Within ωB97M-V/SMD//B3LYP-D4, the aqueous cleavage of the Si-N bond of SiF3-NHSiH3 (a cluster model of silicon nitride) by HF2⁻ (2 further explicit waters, etchant at 1 mol/L, associative path) (remark: this method missed its lab check) is found to have a Gibbs energy of the product complex relative to the separated reactants (25 °C) of -73.4 kJ/mol.

Within LAK ΔSCF on r2SCAN geometries, an In atom (neighbours O at 2.08, 2.10, 2.12 and 2.15 Å; H at 1.98 Å; nearest metal Zn at 2.82 Å; 1.98 Å from the defect) at an O vacancy holding one H (charge +1; as H on metal; the missing O was bonded to 2 In, 1 Ga and 1 Zn; nearest metals In at 2.0 Å, In at 2.1 Å, Ga at 2.7 Å, Zn at 2.9 Å and Zn at 3.0 Å) in amorphous In-Ga-Zn oxide (In:Ga:Zn = 3:2:1) (remark: not checked against measurements; a learned potential made the glass; without the cell's charged background, about 0.2 eV higher per unit of positive charge) is found to have a core-level In 3d binding-energy shift (relative to its element's mean in the defect-free film) of -0.29 eV.

the gas-phase dissociative ionization e⁻ + Ti(CH2tBu)Cl3 → TiCl3 + CH2tBu⁺ (rearranged) + 2 e⁻ was studied in ωB97M-V//ωB97X-D3(BJ) (remark: not checked against measurements), where its thermochemical threshold energy at 0 K equals 8.40 eV.

Within PBEsol on HSE06 geometries, the H_i–Ga_Al center in theta-alumina [No. 12] (charge 0, spin 1/2, on the Al site with 4 O at a mean 1.77 Å, about C1 symmetry, nucleus: Ga with 4 O at 1.83 to 1.89 Å and 1 H at 1.97 Å, part of the defect, 1.97 Å from the atom with the most spin) (remark: this charge is never the stable one; the isotropic part lacks core polarization) is found to have an isotropic ⁶⁹Ga hyperfine coupling a of 116 MHz and an axial ⁶⁹Ga hyperfine coupling b (A∥ = a + 2b) of 20.6 MHz.

An I atom (bonded to Ti, and to Ir of the surface) of intact adsorbed TiI4 on Ir(111) with one fcc-bound O atom per four top-layer Ir atoms (2×2 periodicity) (adsorption density 0.98 nm⁻²) was studied in PBEsol ΔSCF on r2SCAN+rVV10 geometries (remark: its lab check passed, but had no case like this; at best metastable, as a reacted form is lower; a bond of the surface opens), where its core-level I 3d5/2 binding energy (from the Fermi level, calibrated to one measured line) equals 618.92 eV.

Within G0W0@ωB97X-D3(BJ)//ωB97X-D3(BJ), gaseous GeMe3(OAc) (name: (acetato)trimethylgermane) (remark: not checked against measurements) is found to have a binding energy of occupied level 17 (counted from the highest, with levels of like energy grouped) of 22.3 eV, a binding energy of occupied level 18 (counted from the highest, with levels of like energy grouped) of 23.2 eV, a binding energy of occupied level 19 (counted from the highest, with levels of like energy grouped) of 24.0 eV, a binding energy of occupied level 20 (counted from the highest, with levels of like energy grouped) of 30.3 eV and a binding energy of occupied level 21 (counted from the highest, with levels of like energy grouped) of 32.8 eV.

Within LAK on r2SCAN geometries, hexagonal ZnO (P63mc) with As substituting for 6.25% of the Zn atoms (2.6×10²¹ cm⁻³) (supercell with periodic neutral dopants, lattice constants from r2SCAN for the undoped host, m site, no spin-orbit) (remark: not checked against measurements) is found to have a spectral weight kept by the unfolded band (at the Fermi surface) of 61 %, a share of the band on As (at the Fermi surface) of 7.5 % and a share of the band on the replaced atom before doping (at the Fermi surface) of 2.7 %.

Within r2SCAN+rVV10//rev-vdW-DF2, the reaction HCOOH* → COOH* + H* on Ru(0001) precovered with 1.3 (Cp) per nm² (1.59 nm² cell) (remark: the same calculation in rev-vdW-DF2 missed its lab check on clean surfaces' barriers; any barrier to entering the layer is left out) is found to have an energy of the transition state relative to the gas-phase reactant of -0.90 eV.

Within LAK on r2SCAN geometries, an O atom (bonded to 3 Ga; 3.65 Å from the defect) at an O vacancy holding one H (charge -1; as H on metal; the missing O was bonded to 3 Ga; nearest metals Ga at 1.6 Å, Ga at 1.7 Å, Ga at 2.2 Å, Ga at 3.2 Å and Ga at 3.3 Å) in amorphous gallium zinc oxide with an atomic Ga:Zn ratio of 5:1 (remark: such values missed their lab check; a learned potential made the glass; metals trap two of the electrons) is found to have a quadrupole coupling C_Q of ¹⁷O of 5.35 MHz.

An O atom (bonded to 2 In and 2 Zn; 2.46 Å from the defect) at an O vacancy (charge +2; the missing O was bonded to 2 In and 2 Zn; nearest metals Zn at 1.7 Å, In at 2.2 Å, In at 2.3 Å, Zn at 2.9 Å and Zn at 3.2 Å) in amorphous indium zinc oxide with an atomic In:Zn ratio of 1:2 was studied in HSE06 on r2SCAN geometries (remark: such values missed their lab check; a learned potential made the glass), where its quadrupole coupling C_Q of ¹⁷O equals 3.01 MHz.

the reaction Si3H8* → SiH3SiHSiH3* + H* on Si-terminated PtSi(011) (axes b < a < c) precovered with 3.8 CH3 per nm² (periodic surface cell of 1.58 square nanometres) was studied in harmonic transition-state theory on RPBE//rev-vdW-DF2, where its log10 of the backward rate constant in s⁻¹ (300 °C, per site at unit coverages) equals 0.0 and its log10 of the reaction probability per collision from the gas (300 °C, if the layer doesn't block it) equals -10.2.

the gas-phase dissociative ionization e⁻ + NMe2Pr → nPr + NMe2⁺ (rearranged) + 2 e⁻ (parent molecule: N,N-dimethylpropylamine) was studied in B2GP-PLYP-D3(BJ)//ωB97X-D3(BJ) (remark: this method's mean absolute error is over its lab check's limit), where its thermochemical threshold energy at 0 K equals 8.93 eV.

The reaction In-O + NH3 → In-NH2 + H-O of one molecule with one In-O bond in InGaZnO4 in non-crystalline form (at one 2.12 Å bond picked for a low transition state, with the attacked In bonded to 6 O, and the leaving O to 1 Zn and 2 In at angles of 116° and 138° to the bond, before the molecule comes) was studied in r2SCAN+rVV10 (remark: a learned potential made the glass), where its Bader charge of the attacked In equals 1.94 e and its Bader charge of the leaving O equals -1.27 e.

Within HSE06 ΔSCF on r2SCAN+rVV10 geometries, an Al atom (in CH3AlCl; bonded to C and Cl, and to Br of the surface) of reacted AlMe2Cl (split into CH3AlBrCl (with Br from the slab, with no bond to the surface) and CH3 (on Si)) on Si(100)-(2×1), with one Br on each dimer atom (coverage 0.85 per nm²) (remark: its lab check passed, but had no case like this; its calibration, in a metal, may not carry over; other products may be lower) is found to have a core-level Al 2p3/2 binding energy (from the vacuum level of the adsorbate-free surface, calibrated to one measured line) of 79.57 eV.

Within r2SCAN+rVV10, the band of the Mo-Cl stretch of Cl bonded to two Co and Mo (one mode per cell) at the reacting site after the step MoCl5 → MoCl4* + Cl* on Co(0001) (clean) (slab model with a cell area of 0.8 nm²) (remark: such values missed their lab check in r2SCAN+rVV10; the product may have lower forms) is found to have a harmonic wavenumber of 306 cm-1.

The point defect Cr_Al in ruthenium aluminide (RuAl) [No. 221] (Δμ_i ≤ 0 and vacancy E_f ≥ 0 as the only bounds on the rich limits, no limits from other compounds) was studied in r2SCAN meta-GGA (remark: not checked against measurements), where its solution energy (Ru-rich, Cr from bulk Cr) equals -0.07 eV and its solution energy (Al-rich, Cr from bulk Cr) equals 1.36 eV.

An ordered monolayer of the thiol C2H6S (R-SH → RS* + ½ H2, R = ethyl) on unmodified platinum (111) (4.28 molecules per square nanometre, with 2 in the computational cell) was studied in optB88-vdW on rev-vdW-DF2 geometries (remark: not checked against measurements), where its reaction energy per molecule (from the uncoated surface and the gas, negative if favourable) equals -1.59 eV.

Within harmonic transition-state theory on r2SCAN+rVV10//rev-vdW-DF2, the reaction Al(N(CH3)2)* + H* → Al* + HN(CH3)2* on Al/Cu-terminated θ-CuAl2(101) (remark: the same calculation in rev-vdW-DF2 missed its lab check on barriers; the saddle is only one stage's, and another may be higher; DFT didn't follow the whole path) is found to have a log10 of the forward rate constant in s⁻¹ (200 °C, per site at unit coverages) of -1.3, a log10 of the forward rate constant in s⁻¹ (300 °C, per site at unit coverages) of 1.4, a log10 of the forward rate constant in s⁻¹ (400 °C, per site at unit coverages) of 3.4 and a log10 of the backward rate constant in s⁻¹ (300 °C, per site at unit coverages) of 3.9.

Within ωB97M(2)//PBE0-D3(BJ), the gas-phase reaction cyclo[CH2CH2CHCHCHCHCHCH] → cyclo[CCHCH2CHCHCHCHCH] + H2 (remark: not checked against measurements; a species has a lower, rearranged form) is found to have a reaction enthalpy at 298 K of 121.7 kJ/mol.

Within r2SCAN on r2SCAN+rVV10 geometries, an F atom (in a molecule with no bond to the surface; bonded to I; F-I 1.89 Å; one of 4 alike) of intact adsorbed IF5 on (101)-oriented α-cristobalite SiO2 with a single-silanol surface concentration of 4.9 × 10¹⁴ cm⁻² (adsorption density 0.61 nm⁻²) is found to have a Bader charge of F (ground state) of -0.61 e, a Bader charge of F (with the core hole, counting its charge) of 0.04 e, an adsorbate's gain of Bader electrons with the core hole (which overstates the charge transfer) of 0.10 and a range of the initial-state F 1s shifts over the like atoms (highest less lowest) of 0.23 eV.

Within r2SCAN-D4//ωB97X-D3(BJ), gaseous Fe(dmbd)(CO)3 (name: tricarbonyl(2,3-dimethylbutadiene)iron) (remark: not checked against measurements; the double hybrid and the other functionals disagree) is found to have a vertical ionization energy of 8.00 eV, an adiabatic ionization energy of 7.50 eV, an adiabatic electron affinity (the anion is rearranged) of 0.84 eV and an anion vertical detachment energy (the anion is rearranged) of 2.55 eV.

Within DD-r2SCAN + one-dimensional multiphonon theory with HSE06 coupling, the point defect Co_Hf in hafnon (hafnium silicate) (N↑ − N↓ equivalent to 5 μB at q = 0 and 4 μB at q = -1) (remark: the carrier moves to other atoms on the way, and a lower barrier may exist; such values missed their lab check badly, and real capture can be far faster) is found to have a direct multiphonon capture cross-section at 300 K (hole capture at charge -1) of 2.9e-15 cm².

Within r2SCAN meta-GGA, Bi on Ru's site in amorphous Ru50Ta50 (mean over sites) (remark: not checked against measurements; a learned potential made the glass; only 2 sites gave a value) is found to have a substitution energy (against bulk Bi and bulk Ru) of 2.10 eV.

The F_i–Nb_Hf center in monoclinic hafnium oxide [No. 14] (charge +1, spin 1/2, about C1 symmetry, nucleus: Nb with 7 O at 1.90 to 2.28 Å, part of the defect, 3.88 Å from the atom with the most spin) was studied in r2SCAN on HSE06 geometries (remark: not checked against measurements), where its quadrupole coupling eQVzz/h of ⁹³Nb equals -73.0 MHz.